- BeCdZnTe$_{3}$ (11$\bar{2}$0) surface in P3m1, 6.4 Å film: HSE ionization energy 5.83 eV
- LiCl, (110) slab, about 12 Å thick, with Na for the outermost Li: N12-SX calculated smallest direct gap 4.388 eV
- YPdAl in Pnma: r²SCAN lattice constant a 6.942 Å, lattice constant b 4.447 Å, lattice constant c 7.701 Å, density 6.210 g/cm³, mean distance to the nearest neighbour 2.684 Å, shortest distance between two atoms 2.598 Å
- RuRhAl$_{2}$ (110) surface in Fm$\bar{3}$m, 8.4 Å film: GGA-PBEsol calculated band gap 0.00 eV
- CaZnSn, (001) film, about 8 Å thick (on the ordered crystal's own axes), with La for the outermost Ca: WC density of states within about 0.2 eV of the Fermi level 0.303 states/eV per atom
- MgIr$_{2}$Zn$_{6}$ in R$\bar{3}$m: HSE density of states within about 0.2 eV of the Fermi level 0.201 states/eV per atom
- LaCoSi$_{3}$ (100) surface in I4mm, 8.3 Å film: r²SCAN surface energy 1.27 J/m2
- MgLa$_{2}$Ni$_{4}$Sb$_{3}$ in P$\bar{4}$m2, neutral antisite Mg on the Sb sublattice (Mg$_{Sb}$) (5-fold site), 30-atom cell: TM density of states within about 0.4 eV of the Fermi level 0.620 states/eV per atom